First-principles data

CaLa$_{2}$FeO$_{6}$ (space group C2/m) was studied in r²SCAN+U, where its VB1–VB2 splitting in the spin channel of the VBM equals 0.35 eV.